Computed values

At the HSE06 hybrid DFT level, charge-compensated La/Ga co-doped polar orthorhombic ZrO2 (Pca2_1) with La on 3.12% and Ga on 3.12% of cation sites and vacancies on 1.56% of O sites (no applied stress, one SQS realization with cell contents Zr30LaGaO63) (remark: not checked against measurements) shows a calculated band gap (counting any defect levels) of 5.03 eV.

According to r2SCAN+rVV10, a 5-atom In cluster on bare TiN(100) (unreacted with the surface) (remark: this method missed its lab check; a larger cell may hold a lower, longer shape) has an energy of the heaped or upright form less the flat-lying form of 0.33 eV.

At the ωB97M-V//ωB97X-D3(BJ) level, gaseous SiEt2Cl (name: chlorodiethylsilicon) shows a Si 3p share of the orbital emptied by vertical ionization of 56 %, a Si 3s share of the orbital emptied by vertical ionization of 13 %, a C 2p share of the orbital emptied by vertical ionization of 11 %, a Cl 3p share of the orbital emptied by vertical ionization of 10 %, a H 1s share of the orbital emptied by vertical ionization of 4 % and a root-mean-square radius of the orbital emptied by vertical ionization of 1.8 Å.

According to RPBE//rev-vdW-DF2, cyclo[C(C(C)(CH3))CHCHC(CH2)CHCH] adsorbed on Ru(10-11) (remark: the same calculation in rev-vdW-DF2 missed its lab check) has a formation energy (against CH4(g) and H2(g)) of 10.57 eV.

At the r2SCAN on r2SCAN+rVV10 geometries level, an N atom (in C9H24HfN3; bonded to 2 C and Hf; one of 3 alike) of the adsorbed product of the step N-H* + Hf(NEtMe)4 → N-Hf(NEtMe)3* + HNEtMe on AlN(10-10), with one NH2 on each top Al and one H on each top N (coverage 1.08 per nm²) (remark: the product may have lower forms) shows a Bader charge of N (ground state) of -1.29 e, a Bader charge of N (with the core hole, counting its charge) of -1.20 e, an adsorbate's gain of Bader electrons with the core hole (which overstates the charge transfer) of 0.15 and a range of the initial-state N 1s shifts over the like atoms (highest less lowest) of 0.28 eV.

At the r2SCAN+rVV10 level, the reaction O-H* + MoCl5 → O-MoCl4* + HCl at a full inhibitor layer of aniline (bound by aniline + OH* → C6H6N* + H2O; 4.2 per nm²) on a-HfO2 slab with 6.7 surface OH per nm² (1.19 nm² surface unit cell) (remark: one patch of a glass that a learned potential made) shows a Bader charge of the reacting O atom at the transition state of -1.21 e, a Bader charge of the reacting H atom at the transition state of 0.41 e, a Bader charge of the reacting Mo atom at the transition state of 1.96 e and a Bader charge of the reacting Cl atom at the transition state of -0.41 e.

At the RPBE//r2SCAN+rVV10 level, the reaction GeCl2(g) → GeCl2* (addition to dangling bonds; the Ge atom bridges the two sites) at two bonded surface atoms (bare Si and bare Si) on H-covered Si(110) surface, apart from the reacting sites (surface cell area 1.25 nm²) (remark: not checked against measurements) shows a reaction energy (from the separated reactants to the product) of -0.60 eV.

According to HSE06 ΔSCF on r2SCAN+rVV10 geometries, a Br atom (bonded to Hf, and to Al of the surface) of intact adsorbed HfBr4 on amorphous Al2O3 surface with OH at an areal density of 7.2 nm⁻² (adsorbed at a surface density of 0.90 × 10¹⁴ per cm²) (remark: its lab check passed, but had no case like this; one small patch, and a learned potential made the glass; the surface is metastable, as it has a lower form; a bond of the surface opens) has a core-level Br 3d5/2 binding energy (from the vacuum level of the adsorbate-free surface, calibrated to one measured line) of 73.83 eV.

According to r2SCAN + T-matrix and Boltzmann transport, Er on In's site in zinc-blende InAs (F-43m) (neutral, 1e20 defects/cm³) (remark: this method missed its lab check; the host's gap nearly or wholly closes in this functional) has a mean phonon-defect scattering rate from the mass change alone (0.5 THz) of 0.015 ns⁻¹, a mean phonon-defect scattering rate from the mass change alone (1 THz) of 0.58 ns⁻¹, a mean phonon-defect scattering rate from the mass change alone (1.5 THz) of 11 ns⁻¹ and a mean phonon-defect scattering rate from the mass change alone (2 THz) of 5.4 ns⁻¹.

At the r2SCAN+rVV10 level, Ba-doped monoclinic ZrO2 (P21/c) with Ba on 6.25% of cation sites and charge-compensating vacancies on 3.12% of O sites (no applied stress, one SQS realization with cell contents Zr30Ba2O62) (remark: not checked against measurements) shows an energy relative to the polar Pca21 phase of -11.0 meV per formula unit.

According to HSE06-D3//r2SCAN+rVV10, NH2 adsorbed on diamond(100)-(2×1), with one H on each dimer atom (coverage 0.99 per nm², intact) (remark: not checked against measurements) has an adsorption energy (negative if bound) of -0.14 eV.

According to r2SCAN meta-GGA, a Ga atom (bonded to 4 O; 3.22 Å from the defect) at interstitial H (charge -1; as H on metal; nearest metals Ga at 1.6 Å, Zn at 2.1 Å, Ga at 3.2 Å, Zn at 3.4 Å and In at 3.7 Å) in InGaZnO4 in a low-density amorphous state at 4.75 g/cm³ (remark: not checked against measurements; a learned potential made the glass; usually not the lowest form at this charge; without the cell's charged background, about 0.2 eV higher per unit of positive charge; with the core hole its sign may differ) has an initial-state Ga 1s binding-energy shift (relative to its element's mean in the defect-free film) of -0.61 eV and an initial-state Ga 1s binding-energy shift (relative to the same atom without the defect) of -0.04 eV.

According to DFT (PBEsol), tetragonal (P42/nmc) HfO2 co-doped with 6.25 at.% Y and 6.25 at.% Ta (cation basis) (Hf28Y2Ta2O64 SQS supercell, one configuration, matched to the polar phase's (001) plane at -2% biaxial strain, own lowest-energy orientation) (remark: not checked against measurements; the tetragonal cell is distorted, and is tetragonal only on average) has a mean optical permittivity of 5.10.

At the r2SCAN + T-matrix and Boltzmann transport level, S_O in bixbyite indium oxide (neutral charge state, defect density 1×10²⁰ cm⁻³) (remark: this method missed its lab check) shows a mean phonon-defect scattering rate from the mass change alone (0.5 THz) of 0.00030 ns⁻¹, a mean phonon-defect scattering rate from the mass change alone (1 THz) of 0.0047 ns⁻¹, a mean phonon-defect scattering rate from the mass change alone (1.5 THz) of 0.024 ns⁻¹, a mean phonon-defect scattering rate from the mass change alone (2 THz) of 0.076 ns⁻¹, a mean phonon-defect scattering rate from the mass change alone (3 THz) of 0.28 ns⁻¹ and a mean phonon-defect scattering rate from the mass change alone (4 THz) of 0.37 ns⁻¹.

At the PBE0-D3(BJ)/SMD//B3LYP-D4 level, the aqueous reaction HF + SiHF(GeH3)2 → SiHF2(GeH3) + GeH4 (undissociated molecules at 1 mol/L in pure water, no explicit solvent) (remark: checked against only a few measurements; the continuum hydrates HF too weakly) shows a Gibbs energy of reaction at 25 °C of -106.2 kJ/mol.

According to r2SCAN-D4//ωB97X-D3(BJ), gaseous Al(CF3)Cl2 (name: dichloro(trifluoromethyl)aluminium) (remark: not checked against measurements) has a vertical electron affinity of 0.36 eV, an adiabatic electron affinity of 1.75 eV and an anion vertical detachment energy of 2.85 eV.

At the HISS level, P on Si's site next to a vacancy of O in α-quartz SiO2 (P3221) (net spin 0 μB at charge +3 and 1 μB at charge +2, in a metastable form at charge +2) (remark: it has rearranged away from the named sites; the pair isn't bound at some charges; an unsure charge correction; the carrier changes its orbital on the way; such barriers missed their lab check, and real ones can be far lower) shows a classical capture barrier from the configuration-coordinate curves (hole capture at charge +2) of 0.60 eV and a Marcus capture barrier (hole capture at charge +2) of 0.23 eV.

At the ωB97M-V//ωB97X-D3(BJ) level, gaseous Ni(C2H4)(CO)3 (name: tricarbonyl(ethylene)nickel) shows a C 2p share of the extra electron's orbital in the fragmented anion of 64 %, a O 2p share of the extra electron's orbital in the fragmented anion of 24 %, a share of the extra electron's orbital in the fragmented anion that lies outside the free atoms' occupied shells of 11 % and a root-mean-square radius of the extra electron's orbital in the fragmented anion of 2.3 Å.

According to ωB97M-V//ωB97X-D3(BJ), the precursor complex for gas-phase conversion of CH3CH2SH and Si(O)(OSiH3)3 into CH3CHSH and Si(OH)(OSiH3)3 (doublet; second reactant: a molecular model of a non-bridging oxygen, which is an Si-O radical; surface modeled: silica) (remark: not checked against measurements) has an enthalpy at 298 K relative to the separated reactants of -67.6 kJ/mol.

At the r2SCAN+rVV10//rev-vdW-DF2 level, N(ads) on NiAl(110) with Al/Ni termination and 10.7 O(ads) per nm² already present (0.94 nm² surface supercell) (remark: the same calculation in rev-vdW-DF2 missed its lab check on clean surfaces; the surface itself rearranges) shows a formation energy (against NH3(g) and H2(g)) of 0.19 eV and a change in adsorption energy from the clean surface (positive if weaker) of -0.24 eV.

According to r2SCAN meta-GGA, a Zn atom (neighbours O at 1.97, 1.99 and 2.05 Å; H at 1.63 Å; nearest metal Zn at 2.85 Å; 1.63 Å from the defect) at an O vacancy holding two H (charge 0; as two H on metals; the missing O was bonded to 1 In, 1 Ga and 2 Zn; nearest metals Zn at 2.0 Å, Zn at 2.0 Å, Ga at 2.5 Å, In at 2.8 Å and Zn at 3.1 Å) in a-In–Ga–Zn–O with cation ratio In:Ga:Zn = 2:1:2 (remark: such values missed their lab check; a learned potential made the glass; includes a lasting rearrangement of the glass) has a quadrupole coupling C_Q of ⁶⁷Zn of 26.7 MHz and a field-gradient asymmetry η of 0.28.

According to ωB97M-V/C-PCM//B3LYP-D4, the aqueous cleavage of the Si-O bond of Si(OH)3-OH by H2F3⁻ (3 further explicit waters, etchant at 1 mol/L, associative path) (remark: this method missed its lab check) has a Gibbs energy of the reactant complex relative to the separated reactants (25 °C) of 20.2 kJ/mol, a Gibbs energy of the first transition state relative to the separated reactants (Si-F forms and H transfer, 25 °C) of 51.9 kJ/mol, a Gibbs energy of the intermediate relative to the separated reactants (adduct, 25 °C) of 19.7 kJ/mol, a Gibbs energy of the second transition state relative to the separated reactants (Si-O breaks, 25 °C) of 24.5 kJ/mol and a Gibbs energy of the product complex relative to the separated reactants (25 °C) of -9.4 kJ/mol.

According to r2SCAN meta-GGA, a free-standing 1.05 nm thick (110) film of cubic RuAl (ruthenium aluminide) (Pm-3m) (thickness: 5 atomic layers, top-side adsorbate: ordered H at 7.9 atoms/nm², temperature: 300 K, transport direction: [1-10]) (remark: not checked against measurements; magnetic here, unlike the bulk, perhaps spuriously; functionals differ widely on its moments) has a ballistic conductance per width of 9.97 G₀/nm, a ballistic conductance per cross-sectional area of 0.733 ×10¹⁵ S/m², a ratio to the bulk's ballistic conductance per area of 0.538, a ratio to the bulk's conductivity (at the same constant relaxation time) of 0.449, a share of the ballistic conductance in the majority spin channel of 45 % and a ratio to the clean film's ballistic conductance (along the same crystal direction) of 0.800.

According to r2SCAN+rVV10, RuO4 adsorbed on amorphous WO3 surface bearing 4.1 OH groups per square nanometer, a model of the native oxide on W metal (1.46 nm² surface unit cell) (remark: one patch of a glass that a learned potential made) has a change in the cell's dipole moment on adsorption (positive if its positive end points outward) of 0.00 e Å, a zero-point correction to the adsorption energy of 0.02 eV and a harmonic entropy of adsorption (250 °C, 1 bar) of -146 J/(mol K).